According to r2SCAN molecular dynamics, the recoil ejection of C from the surface of freely suspended single-layer graphene (kick along the outward normal to the C atom, which has 3 C-C bonds to the surface and is outermost, 3.91 nm² cell at 0 K, one trajectory after a recoil of 21.82 eV) has a kinetic energy of the C along the normal (at 2.92 fs) of 19.66 eV, a kinetic energy of the C along the normal (at 6.14 fs) of 14.43 eV, a kinetic energy of the C along the normal (at 9.32 fs) of 10.02 eV, a kinetic energy of the C along the normal (at 14.07 fs) of 5.85 eV, a kinetic energy of the C along the normal (at 20.46 fs) of 3.21 eV and a kinetic energy of the C along the normal (at 27.24 fs) of 2.22 eV.